Relaxed structures from a DFT study of interstitial P in B4C (Cm)

They can include metastable forms and reference structures, such as a clean host or a free molecule. Learned potentials proposed many of the starting structures, and made any amorphous part.

A periodic cell (B96C24P, charge +2, net moment 1 μB), relaxed in r2SCAN with forces of up to 0.21 eV/Å left:
121
Lattice="-4.8622 0 8.8409 -8.7521 -5.594 -0.0004 8.7521 -5.594 0.0004" pbc="T T T"
B -4.345 -8.404 0.012
C -2.612 -8.413 0.007
B 0.028 -5.613 0.038
C 1.755 -5.617 0.009
B -4.345 -2.807 0.027
C -2.613 -2.807 0.002
B 0.025 -0.03 0.015
B -3.473 -6.98 0.547
B 5.276 -6.963 0.547
B -3.474 -4.244 0.546
B 5.269 -4.247 0.545
B 0.933 -1.47 0.496
B 0.89 -9.772 0.568
B 0.89 -7.049 0.566
B 0.891 -4.184 0.564
B -6.305 -6.51 1.329
B -1.98 -9.313 1.382
B -4.912 -7.495 1.438
B -1.972 -7.507 1.366
B 2.406 -6.521 1.379
B -6.327 -4.711 1.352
B 2.398 -4.721 1.372
B -1.965 -3.729 1.371
B 3.817 -3.712 1.446
B -1.961 -1.931 1.363
B -0.512 -0.979 1.396
B -0.561 -10.322 1.456
B 3.829 -7.504 1.452
B -0.553 -6.52 1.466
B -0.546 -4.708 1.467
B -4.917 -3.719 1.451
B 1.069 -1.531 2.214
B -3.418 -6.974 2.293
B 0.959 -7.038 2.311
B -7.746 -4.2 2.307
B -3.412 -4.239 2.293
B 0.97 -4.198 2.308
B 5.322 -4.22 2.285
B -3.406 -1.395 2.284
B -2.555 -8.385 2.805
B -8.61 -5.716 2.809
B -6.849 -5.631 2.786
B 1.829 -5.615 2.824
B -2.528 -2.822 2.807
B -4.342 -8.396 2.926
B 0.038 -5.6 2.938
B -4.323 -2.81 2.917
C 1.089 -8.434 3.144
C -3.281 -5.606 3.121
C 5.383 -5.603 3.074
C 1.097 -2.859 3.093
B 4.043 -5.588 3.541
B -0.274 -8.309 3.552
B -4.616 -5.619 3.614
B -0.212 -2.473 3.681
C -1.614 -8.328 4.099
C -5.96 -5.611 4.121
C 2.755 -5.593 4.133
C -1.643 -2.855 4.113
C -8.945 -6.637 4.231
B -9.734 -5.387 4.176
C -5.057 -8.4 4.429
B -2.421 -5.595 4.449
C -0.679 -5.587 4.425
B -6.759 -2.781 4.435
C -5.041 -2.797 4.411
B 1.964 -2.822 4.431
B 6.113 -5.545 4.47
B -1.73 -9.652 4.944
B -1.739 -1.502 4.924
B -5.907 -6.98 4.984
B -1.543 -6.997 4.978
B 2.85 -6.944 4.975
B -5.875 -4.237 4.962
B -1.54 -4.173 4.965
B 2.828 -4.237 4.982
B -4.443 -9.276 5.82
B -4.4 -7.496 5.807
B -8.691 -6.612 5.84
B -0.03 -6.489 5.797
B -0.03 -4.697 5.794
P -8.753 -4.607 5.813
B -4.384 -3.704 5.788
B -4.412 -1.91 5.795
B -3.076 -10.256 5.914
B 1.416 -7.442 5.885
B -2.984 -6.501 5.892
B -2.978 -4.694 5.885
B 1.394 -3.721 5.893
B -7.217 -3.59 5.914
B -3.033 -0.892 5.911
B -7.291 -7.543 5.953
B -5.822 -6.982 6.744
B -1.468 -7.008 6.723
B -5.799 -4.232 6.735
B -1.466 -4.182 6.717
B 2.908 -4.229 6.736
B -5.825 -1.368 6.73
B -1.489 -1.444 6.707
B -1.582 -9.722 6.792
B -0.589 -5.596 7.245
B -4.943 -2.805 7.242
B -4.962 -8.403 7.262
B -9.421 -5.638 7.323
B -6.735 -8.422 7.385
B -11.191 -5.591 7.36
B -2.388 -5.603 7.362
B -6.722 -2.776 7.388
C 3.051 -5.6 7.548
C -1.326 -2.801 7.533
C -1.36 -8.367 7.572
C -5.708 -5.601 7.557
B 1.701 -5.593 8.017
B -2.661 -2.867 8.018
B -2.693 -8.345 8.091
B -7.039 -5.632 8.064
C -8.401 -5.609 8.519
C 0.365 -5.604 8.528
C -3.997 -2.837 8.514
C -4.035 -8.416 8.559
C -11.864 -5.606 8.837

A periodic cell (B252C63P, charge +5), relaxed in r2SCAN with forces of up to 0.24 eV/Å left:
316
Lattice="1.4589 0 13.2618 -10.6971 -8.391 -4.4211 10.6971 -8.391 4.4211" pbc="T T T"
B -8.264 -9.299 -3.141
B -8.261 -7.49 -3.144
B -5.366 -9.761 -2.154
B -5.372 -7.012 -2.151
B -8.799 -8.396 -1.713
B -4.49 -11.179 -1.632
B -4.502 -5.589 -1.625
B -6.286 -11.191 -1.532
B -6.308 -5.594 -1.533
C -5.239 -8.387 -1.329
B -6.576 -8.404 -0.856
B -2.208 -11.16 -0.839
B -2.208 -5.594 -0.849
C -7.931 -8.401 -0.361
C -3.548 -11.181 -0.341
C -3.55 -5.591 -0.343
C -2.632 -13.981 -0.027
B -4.371 -8.386 -0.008
C -2.64 -8.382 -0.028
C -2.64 -2.799 -0.03
B 0.92 -15.338 0.453
B 0.882 -12.616 0.51
B -3.497 -12.54 0.515
B -7.869 -9.764 0.511
B -3.499 -9.819 0.517
B 0.88 -9.742 0.521
B -7.888 -7.064 0.504
B 0.882 -7.026 0.521
B -3.503 -6.947 0.52
B -3.502 -4.236 0.517
B 0.882 -4.157 0.514
B 0.916 -1.448 0.459
B -0.533 -15.854 1.341
B -1.976 -14.883 1.327
B -1.986 -13.076 1.333
B 2.393 -12.082 1.334
B -6.358 -10.289 1.332
B 2.392 -10.276 1.341
B -1.99 -9.282 1.337
B -1.991 -7.48 1.339
B -6.394 -6.516 1.344
B 2.395 -6.485 1.336
B 2.394 -4.689 1.335
B -1.99 -3.703 1.337
B -1.983 -1.901 1.329
B -0.538 -0.93 1.347
B -0.566 -12.092 1.422
B -0.568 -10.268 1.427
B -4.944 -9.297 1.424
B -4.95 -7.485 1.428
B -0.564 -6.498 1.43
B -0.564 -4.683 1.426
B 1.015 -15.345 2.18
B 1.014 -1.45 2.193
B -3.424 -12.556 2.261
B 0.951 -12.601 2.257
B 5.318 -12.558 2.275
B -7.788 -9.776 2.269
B -3.427 -9.8 2.26
B 0.956 -9.753 2.268
B 5.327 -9.804 2.271
B -7.831 -7.047 2.285
B -3.431 -6.96 2.27
B 0.959 -7.01 2.267
B 5.342 -6.956 2.265
B -3.431 -4.224 2.27
B 0.954 -4.17 2.264
B 5.342 -4.218 2.262
B -2.558 -13.978 2.769
B 1.827 -11.182 2.784
B -2.552 -8.382 2.782
B 6.208 -8.388 2.791
B 1.834 -5.589 2.786
B -2.552 -2.803 2.782
B 0.033 -11.179 2.881
B -4.347 -8.386 2.898
B 4.412 -8.377 2.896
B 0.036 -5.591 2.902
C 1.067 -14.007 3.066
C -3.302 -11.178 3.081
C 5.449 -11.18 3.097
C -7.67 -8.403 3.102
C 1.09 -8.386 3.094
C -3.295 -5.591 3.101
C 5.47 -5.586 3.09
C 1.082 -2.776 3.08
B -0.305 -13.941 3.433
B -4.655 -11.175 3.538
B -0.259 -8.353 3.544
B -0.267 -2.864 3.535
B 4.106 -11.177 3.561
B 8.493 -8.409 3.565
B -4.635 -5.595 3.578
B 4.122 -5.594 3.561
B -8.981 -8.451 3.652
C -1.599 -13.947 4.088
C -5.977 -11.187 4.073
C 2.763 -11.196 4.086
C -1.595 -8.381 4.071
C 7.158 -8.391 4.08
C -5.986 -5.592 4.07
C 2.785 -5.595 4.073
C -1.602 -2.824 4.082
B 1.914 -14.027 4.383
C 3.637 -13.994 4.387
C -0.72 -11.171 4.361
B 6.322 -11.186 4.415
B -2.461 -11.14 4.392
B -6.783 -8.39 4.415
C -5.06 -8.388 4.384
B 1.955 -8.383 4.413
C 3.688 -8.388 4.391
B -2.426 -5.6 4.418
C -0.688 -5.597 4.395
B 6.332 -5.591 4.413
B 1.95 -2.804 4.407
C 3.685 -2.8 4.382
B -1.619 -12.577 4.889
B 2.817 -12.541 4.927
B -5.922 -9.828 4.933
B 2.828 -9.821 4.942
B 7.198 -9.752 4.939
B -1.551 -9.721 4.926
B -5.919 -6.953 4.934
B -1.548 -7.025 4.944
B 7.205 -7.033 4.937
B 2.829 -6.95 4.94
B -1.55 -4.183 4.947
B 2.829 -4.239 4.933
B -0.095 -11.964 5.717
B 4.316 -13.092 5.756
B -3.047 -12.067 5.823
B 5.749 -12.096 5.847
B -3.007 -10.25 5.848
B -0.038 -10.224 5.779
B -7.364 -9.3 5.84
B -4.423 -9.276 5.753
B 4.338 -9.289 5.763
B -7.359 -7.481 5.844
B -4.411 -7.482 5.753
B 1.384 -7.473 5.849
B 4.336 -7.49 5.762
B -0.037 -6.492 5.764
B 5.76 -6.502 5.846
B -0.039 -4.698 5.766
B 5.758 -4.682 5.844
B 1.385 -3.719 5.846
B 4.336 -3.699 5.755
C -0.061 -15.929 5.866
B 1.326 -14.981 5.863
B 1.4 -13.108 5.852
B 5.754 -10.28 5.851
B 1.397 -9.281 5.852
B -2.992 -6.502 5.851
B -2.997 -4.69 5.853
B 1.417 -1.92 5.873
B -0.017 -1.011 5.88
B -0.014 -13.387 6.624
B 2.914 -12.55 6.712
B -1.567 -12.509 6.674
B -5.845 -9.81 6.68
B 2.898 -9.807 6.691
B 7.275 -9.772 6.687
B -1.492 -9.714 6.689
B -5.844 -6.962 6.68
B -1.476 -7.007 6.692
B 2.901 -6.964 6.691
B 7.279 -7.015 6.685
B -1.479 -4.179 6.693
B 2.905 -4.229 6.687
B 10.861 -8.388 7.074
B 3.779 -13.993 7.21
B -0.611 -11.119 7.248
B -4.973 -8.383 7.2
B 3.767 -8.387 7.21
B -0.598 -5.593 7.213
B 3.778 -2.804 7.203
B 6.348 -11.19 7.322
B -2.428 -11.125 7.348
B -6.761 -8.389 7.294
B 1.976 -8.382 7.327
B -2.398 -5.591 7.327
B 6.347 -5.591 7.315
B 1.989 -2.815 7.329
C -1.163 -14.006 7.445
B 1.984 -13.998 7.398
C -5.702 -11.179 7.504
C 3.02 -11.19 7.519
C -1.352 -8.377 7.526
C 7.374 -8.391 7.509
C -5.705 -5.595 7.507
C 3.031 -5.595 7.519
C -1.365 -2.81 7.536
B -2.579 -13.823 7.896
B 6.014 -8.397 7.952
B -2.693 -8.343 8.017
B 1.687 -5.596 7.997
B 1.703 -11.111 8.056
C 0.342 -11.178 8.508
C -4.035 -8.381 8.496
C 4.704 -8.39 8.509
C 0.347 -5.593 8.5
P 10.088 -8.412 8.716
B -4.843 -11.184 8.825
C -3.116 -11.16 8.824
B 3.903 -11.189 8.844
C 5.632 -11.185 8.814
B -9.205 -8.393 8.778
C -7.472 -8.392 8.764
B -0.476 -8.377 8.846
C 1.256 -8.38 8.817
B -4.843 -5.587 8.83
C -3.118 -5.587 8.818
B 3.899 -5.593 8.837
C 5.63 -5.594 8.805
B -0.478 -2.807 8.845
C 1.255 -2.806 8.81
B -0.451 -13.982 8.921
C 1.272 -13.983 8.863
B 8.143 -8.403 8.868
B 0.401 -15.429 9.39
B -3.948 -12.61 9.35
B 4.771 -12.623 9.362
B 0.396 -12.521 9.394
B 9.059 -9.922 9.412
B 0.392 -9.803 9.378
B -3.975 -9.737 9.36
B 4.762 -9.749 9.367
B -3.974 -7.02 9.36
B 4.768 -7.029 9.365
B 0.399 -6.945 9.368
B 8.995 -6.872 9.361
B -3.986 -4.153 9.369
B 0.394 -4.241 9.364
B 4.765 -4.152 9.355
B 0.393 -1.378 9.369
B 1.916 -14.887 10.198
B 1.911 -13.071 10.193
B -2.464 -12.066 10.187
B 6.28 -12.093 10.185
B -5.406 -10.287 10.249
B -2.464 -10.268 10.19
B 6.255 -10.297 10.196
B 1.905 -9.286 10.187
B 1.91 -7.483 10.188
B -5.412 -6.496 10.25
B -2.471 -6.487 10.189
B 6.264 -6.478 10.185
B -2.476 -4.688 10.189
B 6.261 -4.692 10.167
B 1.906 -3.701 10.177
B 1.908 -1.899 10.176
B -1.056 -14.896 10.29
B -1.056 -13.061 10.286
B 3.331 -12.094 10.275
B 3.321 -10.279 10.275
B -1.049 -9.284 10.28
B 7.663 -9.309 10.319
B -1.047 -7.471 10.277
B 7.661 -7.481 10.311
B 3.334 -6.497 10.28
B 3.332 -4.681 10.274
B -1.05 -3.709 10.277
B -1.05 -1.894 10.275
B 0.471 -15.404 11.12
B 4.844 -12.612 11.112
B 0.47 -12.548 11.127
B 0.466 -9.803 11.12
B 4.833 -9.763 11.12
B 0.472 -6.961 11.116
B 4.852 -7.01 11.122
B 9.217 -7.014 11.1
B 0.47 -4.222 11.112
B 4.851 -4.163 11.11
B 0.468 -1.381 11.105
B 9.191 -9.842 11.155
B 1.348 -13.974 11.632
B 5.708 -11.191 11.638
B 1.346 -8.384 11.635
B 5.746 -5.58 11.626
B 1.346 -2.801 11.62
B 3.916 -11.188 11.747
B -0.453 -8.38 11.748
B 10.116 -8.418 11.683
B -0.452 -2.8 11.744
B -0.452 -13.978 11.753
B 8.287 -8.396 11.78
B 3.934 -5.586 11.754
C 0.593 -11.18 11.941
C 4.978 -8.385 11.937
C 0.595 -5.59 11.939
B 3.651 -13.961 12.394
B 3.635 -8.381 12.422
B 3.647 -2.817 12.387
B 7.992 -11.232 12.46
C 2.309 -13.963 12.896
C 6.649 -11.183 12.928
C 2.295 -8.387 12.922
C 11.051 -8.383 12.938
C 6.794 -5.579 12.869
C 2.308 -2.812 12.891
C 3.196 -11.182 13.236
C 3.201 -5.589 13.235
B 1.466 -11.178 13.256
B 5.848 -8.377 13.255
C 7.587 -8.387 13.251
B 1.466 -5.592 13.255
B 6.714 -9.823 13.787
B 6.759 -6.942 13.766
B 8.23 -9.297 14.612
B 8.234 -7.495 14.613
B 5.266 -13.074 14.685
B 5.275 -9.282 14.69
B 5.286 -7.456 14.677
B 5.284 -3.714 14.673
C 11.292 -8.391 16.333

A periodic cell (B252C63P, charge +4, net moment 1 μB), relaxed in r2SCAN with forces of up to 0.15 eV/Å left:
316
Lattice="1.4589 0 13.2618 -10.6971 -8.391 -4.4211 10.6971 -8.391 4.4211" pbc="T T T"
B -8.267 -9.298 -3.14
B -8.267 -7.49 -3.141
B -5.372 -9.763 -2.155
B -5.374 -7.016 -2.154
B -8.804 -8.394 -1.71
B -4.495 -11.181 -1.633
B -4.503 -5.594 -1.628
B -6.291 -11.192 -1.534
B -6.307 -5.601 -1.532
C -5.25 -8.39 -1.327
B -2.211 -5.598 -0.85
B -2.212 -11.166 -0.842
B -6.586 -8.394 -0.845
C -7.942 -8.394 -0.353
C -3.552 -11.184 -0.342
C -3.552 -5.595 -0.345
C -2.635 -13.983 -0.028
B -4.378 -8.389 -0.007
C -2.645 -8.385 -0.029
C -2.641 -2.801 -0.032
B 0.915 -15.338 0.457
B 0.877 -12.616 0.511
B -3.5 -12.543 0.516
B -7.877 -9.762 0.513
B -3.504 -9.822 0.518
B 0.875 -9.745 0.52
B -7.905 -7.052 0.515
B -3.509 -6.95 0.52
B 0.88 -7.028 0.519
B -3.504 -4.239 0.516
B 0.879 -4.158 0.512
B 0.914 -1.447 0.459
B -0.537 -15.855 1.343
B -1.98 -14.884 1.326
B -1.989 -13.079 1.334
B 2.389 -12.083 1.333
B -6.365 -10.289 1.332
B 2.388 -10.277 1.338
B -1.995 -9.285 1.338
B -1.995 -7.484 1.339
B -6.401 -6.508 1.338
B 2.394 -6.486 1.333
B 2.391 -4.69 1.333
B -1.992 -3.705 1.335
B -1.985 -1.903 1.328
B -0.54 -0.93 1.347
B -0.57 -12.092 1.422
B -0.572 -10.271 1.427
B -4.949 -9.298 1.424
B -4.958 -7.486 1.428
B -0.566 -6.501 1.427
B -0.566 -4.684 1.424
B 1.009 -15.342 2.185
B 1.01 -1.449 2.194
B -3.427 -12.558 2.263
B 0.946 -12.601 2.256
B 5.317 -12.562 2.274
B -7.796 -9.773 2.269
B -3.433 -9.805 2.263
B 0.95 -9.756 2.268
B 5.326 -9.805 2.268
B -7.853 -7.028 2.283
B -3.436 -6.965 2.269
B 0.957 -7.013 2.265
B 5.343 -6.955 2.257
B -3.432 -4.227 2.267
B 0.95 -4.171 2.263
B 5.337 -4.219 2.26
B -2.559 -13.983 2.771
B 1.824 -11.183 2.782
B -2.556 -8.387 2.784
B 6.207 -8.388 2.787
B 1.832 -5.59 2.784
B -2.556 -2.808 2.779
B 0.028 -11.184 2.887
B -4.352 -8.388 2.897
B 4.411 -8.376 2.893
B 0.033 -5.594 2.9
C 1.064 -14.001 3.068
C -3.305 -11.182 3.085
C 5.451 -11.182 3.093
C -7.679 -8.396 3.097
C 1.083 -8.386 3.094
C -3.303 -5.595 3.099
C 5.468 -5.588 3.088
C 1.077 -2.777 3.08
B -0.3 -13.946 3.468
B -4.655 -11.178 3.544
B -0.272 -2.867 3.535
B 4.107 -11.174 3.557
B -8.991 -8.433 3.639
B -0.264 -8.368 3.552
B 8.491 -8.405 3.561
B -4.646 -5.596 3.571
B 4.121 -5.595 3.558
C -1.608 -13.961 4.088
C -5.981 -11.19 4.071
C 2.766 -11.189 4.078
C -1.601 -8.394 4.074
C 7.157 -8.393 4.077
C -5.994 -5.594 4.068
C 2.783 -5.595 4.07
C -1.609 -2.835 4.079
B 1.929 -14 4.38
C 3.638 -14.004 4.382
B -2.458 -11.155 4.4
C -0.717 -11.193 4.37
B 6.32 -11.189 4.413
B -6.791 -8.39 4.412
C -5.066 -8.392 4.383
B 1.951 -8.385 4.412
C 3.686 -8.386 4.388
B -2.432 -5.607 4.416
C -0.692 -5.603 4.393
B 6.329 -5.592 4.412
B 1.946 -2.804 4.407
C 3.679 -2.799 4.381
B -1.605 -12.586 4.898
B 2.822 -12.536 4.923
B -5.927 -9.829 4.931
B 2.827 -9.821 4.94
B 7.197 -9.754 4.937
B -1.555 -9.739 4.934
B -5.924 -6.955 4.933
B -1.552 -7.034 4.943
B 2.826 -6.95 4.938
B 7.202 -7.033 4.935
B -1.555 -4.191 4.945
B 2.826 -4.239 4.931
B 4.317 -13.088 5.766
B 1.429 -13.037 5.846
B -3.031 -12.094 5.83
B 5.749 -12.101 5.846
B -0.089 -11.997 5.753
B 5.752 -10.283 5.849
B -0.035 -10.248 5.786
B -7.368 -9.302 5.839
B -4.424 -9.284 5.752
B 4.336 -9.288 5.761
B -7.363 -7.481 5.844
B -4.415 -7.488 5.751
B 1.381 -7.476 5.848
B 4.334 -7.489 5.76
B -2.997 -6.508 5.849
B -0.042 -6.497 5.763
B 5.757 -6.502 5.844
B -0.044 -4.702 5.764
B 5.755 -4.684 5.843
B 1.382 -3.723 5.844
B 4.333 -3.699 5.753
C -0.084 -15.939 5.85
B 1.273 -14.937 5.858
B -3.005 -10.263 5.852
B 1.392 -9.286 5.851
B -3.001 -4.695 5.852
B 1.409 -1.926 5.872
B -0.033 -1.031 5.873
B 0.034 -13.56 6.514
B -1.536 -12.527 6.684
B 2.918 -12.537 6.704
B -5.848 -9.813 6.678
B 2.898 -9.805 6.69
B 7.272 -9.774 6.685
B -1.491 -9.727 6.694
B -5.847 -6.965 6.679
B -1.481 -7.013 6.691
B 2.898 -6.964 6.689
B 7.275 -7.017 6.683
B -1.484 -4.184 6.691
B 2.902 -4.23 6.685
B 10.855 -8.388 7.076
B 3.764 -13.993 7.206
B -0.618 -11.123 7.244
B -4.975 -8.387 7.198
B 3.765 -8.386 7.208
B -0.603 -5.598 7.211
B 3.773 -2.804 7.202
B 6.345 -11.193 7.32
B -6.763 -8.392 7.293
B 1.973 -8.382 7.324
B -2.402 -5.596 7.324
B 6.344 -5.593 7.314
B 1.985 -2.816 7.327
C -1.142 -14.012 7.442
B 1.957 -13.968 7.391
B -2.417 -11.139 7.353
C -5.704 -11.183 7.503
C 3.024 -11.181 7.523
C -1.354 -8.379 7.525
C 7.368 -8.395 7.508
C -5.711 -5.598 7.507
C 3.027 -5.595 7.518
C -1.371 -2.818 7.536
B -2.563 -13.802 7.831
B 1.694 -11.131 8.037
B -2.696 -8.354 8.008
B 6.01 -8.398 7.953
B 1.683 -5.599 7.996
C 0.341 -11.182 8.506
C -4.037 -8.385 8.494
C 4.7 -8.391 8.508
C 0.343 -5.596 8.498
P 10.081 -8.428 8.718
B -4.843 -11.188 8.825
C -3.116 -11.166 8.826
B 3.9 -11.186 8.844
C 5.627 -11.188 8.814
B -9.209 -8.393 8.779
C -7.475 -8.391 8.764
B -0.48 -8.382 8.843
C 1.253 -8.384 8.816
B -4.847 -5.59 8.828
C -3.121 -5.591 8.815
B 3.895 -5.595 8.836
C 5.626 -5.598 8.804
B -0.481 -2.808 8.843
C 1.253 -2.807 8.808
B -0.458 -13.983 8.915
C 1.27 -13.974 8.869
B 8.139 -8.408 8.867
B -3.948 -12.617 9.345
B 0.4 -15.423 9.388
B 4.765 -12.625 9.361
B 0.393 -12.527 9.389
B 9.047 -9.936 9.412
B 0.391 -9.81 9.374
B -3.976 -9.742 9.358
B 4.76 -9.75 9.368
B -3.977 -7.025 9.358
B 4.762 -7.031 9.365
B 0.395 -6.95 9.366
B 8.993 -6.883 9.369
B -3.989 -4.157 9.368
B 0.392 -4.242 9.362
B 4.765 -4.156 9.354
B 0.39 -1.376 9.364
B 1.914 -14.884 10.198
B 1.906 -13.072 10.199
B -2.467 -12.071 10.19
B 6.275 -12.097 10.184
B -5.41 -10.289 10.248
B -2.468 -10.272 10.191
B 6.251 -10.302 10.194
B 1.902 -9.287 10.187
B 1.906 -7.485 10.188
B -5.414 -6.498 10.249
B -2.473 -6.491 10.186
B 6.256 -6.486 10.185
B -2.478 -4.691 10.187
B 6.263 -4.699 10.164
B 1.903 -3.702 10.177
B 1.904 -1.9 10.174
B -1.055 -14.895 10.287
B -1.059 -13.066 10.286
B 3.326 -12.094 10.276
B 3.319 -10.279 10.276
B -1.051 -9.289 10.278
B 7.658 -9.321 10.315
B -1.05 -7.475 10.275
B 7.649 -7.495 10.312
B 3.329 -6.497 10.28
B 3.33 -4.683 10.273
B -1.052 -3.71 10.275
B -1.053 -1.895 10.272
B 0.468 -15.404 11.118
B 0.464 -12.551 11.126
B 4.839 -12.614 11.111
B 0.464 -9.805 11.118
B 4.832 -9.765 11.119
B 0.467 -6.964 11.115
B 4.845 -7.012 11.121
B 9.189 -7.019 11.109
B 0.467 -4.223 11.11
B 4.852 -4.167 11.108
B 0.465 -1.38 11.102
B 9.183 -9.851 11.153
B 1.343 -13.977 11.633
B 5.705 -11.193 11.636
B 1.342 -8.386 11.633
B 5.747 -5.585 11.627
B 1.343 -2.801 11.618
B 3.913 -11.189 11.746
B -0.457 -8.383 11.746
B 10.109 -8.418 11.671
B -0.455 -2.801 11.741
B -0.454 -13.982 11.752
B 8.278 -8.406 11.775
B 3.934 -5.588 11.753
C 0.589 -11.181 11.94
C 4.975 -8.388 11.936
C 0.593 -5.591 11.938
B 3.644 -13.963 12.393
B 3.632 -8.384 12.42
B 3.646 -2.818 12.385
B 7.988 -11.234 12.459
C 2.304 -13.965 12.899
C 6.645 -11.184 12.928
C 2.292 -8.389 12.921
C 11.043 -8.381 12.932
C 6.813 -5.574 12.853
C 2.306 -2.812 12.889
C 3.192 -11.184 13.234
C 7.585 -8.388 13.246
C 3.198 -5.59 13.233
B 1.46 -11.179 13.256
B 5.849 -8.376 13.252
B 1.464 -5.594 13.254
B 6.711 -9.823 13.785
B 6.767 -6.936 13.754
B 8.227 -9.296 14.607
B 8.235 -7.494 14.608
B 5.263 -13.076 14.685
B 5.272 -9.281 14.687
B 5.289 -7.454 14.671
B 5.282 -3.717 14.669
C 11.291 -8.393 16.333

A periodic cell (B96C24P, charge -2, net moment 1 μB), relaxed in r2SCAN with forces of up to 0.38 eV/Å left:
121
Lattice="-4.8622 0 8.8409 -8.7521 -5.594 -0.0004 8.7521 -5.594 0.0004" pbc="T T T"
B 8.526 -5.527 0.026
P -6.681 -4.746 0.249
B 0.451 -9.615 0.549
B -3.542 -6.964 0.517
B 0.841 -7.002 0.491
B 5.219 -6.945 0.51
B -3.492 -4.209 0.516
B 0.844 -4.182 0.495
B 5.196 -4.221 0.515
B 0.661 -1.479 0.457
B -2.037 -7.479 1.341
B -6.306 -6.53 1.346
B 2.35 -6.497 1.337
B 2.349 -4.702 1.327
B -1.972 -3.672 1.32
B -2.012 -1.883 1.324
B -2.084 -9.27 1.374
B 3.795 -7.47 1.432
B -0.6 -6.494 1.429
B -0.579 -4.681 1.419
B 3.763 -3.709 1.422
B -0.644 -0.878 1.422
B -0.728 -10.257 1.494
B -4.953 -7.525 1.467
B -4.833 -3.643 1.544
B -5.985 -4.821 1.893
B 0.918 -1.407 2.238
B 0.949 -9.744 2.267
B 0.913 -7.006 2.258
B -3.461 -6.936 2.273
B 5.318 -6.948 2.261
B -3.329 -4.197 2.267
B 0.925 -4.172 2.253
B 5.262 -4.197 2.27
B -2.602 -8.365 2.794
B 1.788 -5.592 2.78
B -2.515 -2.77 2.765
B -4.376 -8.383 2.913
B -8.801 -5.58 2.888
B -0.013 -5.587 2.897
B -4.286 -2.754 2.927
B -7.072 -5.596 2.952
C 1.055 -8.37 3.095
C -3.423 -5.552 3.072
C 5.43 -5.575 3.073
C 1.081 -2.792 3.071
B -4.947 -5.442 3.164
B -0.256 -2.807 3.532
B -0.292 -8.403 3.554
B 4.087 -5.581 3.551
C -1.586 -2.813 4.047
C -1.632 -8.381 4.064
C 2.752 -5.591 4.066
C -6.055 -5.639 4.163
C -9.472 -5.596 4.348
C -5.092 -8.381 4.397
B 1.937 -8.388 4.406
B -2.556 -5.593 4.401
C -0.758 -5.588 4.374
B 6.307 -5.598 4.378
C -5.071 -2.806 4.39
B 1.935 -2.795 4.404
B -1.578 -9.751 4.913
B -1.598 -7.012 4.928
B 2.809 -6.955 4.932
B -5.954 -4.253 4.939
B -1.606 -4.168 4.931
B 2.794 -4.229 4.933
B -1.526 -1.443 4.861
B -5.942 -6.959 4.961
B -8.776 -6.494 5.695
B -0.087 -6.482 5.748
B -8.805 -4.689 5.713
B -4.43 -1.92 5.749
B -2.98 -0.957 5.745
B -3.015 -10.302 5.817
B -4.45 -9.295 5.765
B -7.384 -7.491 5.824
B -4.445 -7.497 5.759
B 1.352 -7.471 5.826
B -3.038 -6.503 5.848
B -3.041 -4.688 5.847
B -0.1 -4.687 5.753
B -7.393 -3.688 5.828
B -4.449 -3.711 5.764
B 1.337 -3.702 5.828
B -1.471 -9.757 6.642
B -1.396 -1.489 6.568
B -5.896 -6.974 6.686
B -1.514 -7.021 6.681
B 2.873 -6.969 6.677
B -5.893 -4.212 6.683
B -1.544 -4.155 6.701
B 2.852 -4.208 6.67
B -11.112 -5.744 7.147
B -9.345 -5.609 7.136
B -5.017 -8.368 7.197
B -0.648 -5.585 7.192
B -4.994 -2.808 7.212
B -6.82 -8.393 7.305
B -2.441 -5.594 7.31
B -6.803 -2.783 7.299
C -1.399 -8.377 7.483
C -5.773 -5.592 7.511
C 2.955 -5.583 7.464
C -1.437 -2.782 7.487
B -7.111 -5.599 7.995
B 1.645 -5.585 8.023
B -2.699 -8.721 8.112
B -2.745 -2.336 8.109
C -4.126 -8.317 8.492
C -11.673 -6.413 8.546
C -8.455 -5.59 8.491
C 0.294 -5.583 8.5
C -4.104 -2.867 8.526
C -7.553 -8.387 8.805
B -0.512 -8.38 8.812
B -4.902 -5.591 8.839
C -3.157 -5.594 8.804
C -7.523 -2.779 8.791
B -0.545 -2.795 8.806
